Calculations on the reaction HCOOH* → CHOH* + O* on Mo(110) precovered with 7.1 F per nm² (1.12 nm² cell) with harmonic transition-state theory on rev-vdW-DF2 (remark: this method missed its lab check on clean surfaces' barriers; the barrier may be too high, as the path starts above the reactants' lowest state; the layer rearranges into a higher form than its reference, and a lower one may exist; any barrier to entering the layer is left out) yield a log10 of the reaction probability per collision from the gas (300 °C, if the layer doesn't block it) of 0.0.
Calculations on the reaction N2H4* → NH2NH* + H* on Ru(0001) precovered with 11.8 O per nm² (1.02 nm² cell) with harmonic transition-state theory on rev-vdW-DF2 (remark: this method missed its lab check on clean surfaces' barriers; any barrier to entering the layer is left out) yield a log10 of the reaction probability per collision from the gas (300 °C, if the layer doesn't block it) of -2.8.